First-principles data

1. Ca2Si2SrZn2 (R-3m, No. 166), (11-20) slab, 10.4 Å thick film: r2SCAN+SOC vacuum work function 3.30 eV
2. AlFeNi4 (C2/m, No. 12), (100) slab, 7.6 Å thick film: LDA vacuum work function 4.62 eV